Compound; Case; Theory; Remark; Quadrupole coupling C_Q of ¹⁷O [MHz]
InGaZnO4 quenched into the amorphous state at 270 K ps⁻¹; "O atom (bonded to 2 Ga and 1 Zn; 3.13 Å from the defect) at an O vacancy (charge +2; the missing O was bonded to 2 In, 1 Ga and 1 Zn; nearest metals In at 2.3 Å, Zn at 2.5 Å, In at 3.0 Å, Ga at 3.3 Å and Ga at 3.4 Å)"; HSE06 on r2SCAN geometries; "such values missed their lab check; a learned potential made the glass; includes a lasting rearrangement of the glass"; 5.23